Computed values

We ran LDA on r²SCAN+rVV10 geometries on a free-standing (101) film of 6 cation layers cut from tetragonal (P42/nmc) ZrO2 (indexed on a 3.6 × 3.6 × 5.2 Å cell, with 2 H2O taken up on each face, doped with 1 Sr for Zr and 1 O vacancy per 45 Å² cell, dopants in the middle layers) (remark: not checked against measurements; includes a rearrangement of a face) and found that its solution energy (taking up rock-salt SrO and giving off monoclinic ZrO2) is 0.264 eV per Sr.